First-principles data

At the r²SCAN level, Zr2NiSbP [P6_3/mmc] shows a crystal density of 7.097 g/cm^3, a mean NN distance of 2.593 Å, an a of 3.840 Å, a c of 14.43 Å and a ⟨d⟩ from the Sb site to its 6 NNs of 2.906 Å.